formula, symmetry, case, theory, calculated Eg (direct) [eV], observed
SiGe5N8, R-3m, -, HSE06@PBE, 3.414, -
GeCP2H5I3, Amm2, -, HSE06@PBE, 1.984, -
NaI, Fm-3m, -, HSE06@PBE, 4.653, band gap 5.9 eV
Ga5InN6, P3m1, biaxially strained by +1% in the (0001) plane, r²SCAN+rVV10, 1.188, -
Ge2As2Te5, P-3m1, biaxially strained by -0.8% in the (0001) plane, HSE06@PBE, 0.572, -
SrCu2O2, I41/amd, -2% biaxial strain in the (110) plane, r2SCAN meta-GGA, 1.905, "unstrained SrCu2O2 (tetragonal, I41/amd): optical gap 3.3 eV (direct, approximate)"
AlB2N3, Cmc21, +3.6% [010]/[001] shear strain, HSE06+D3(BJ), 5.774, -
ordered Sc0.25Ga0.25Al0.5N, Pm, -, GW (G0W0@PBEsol), 4.456, -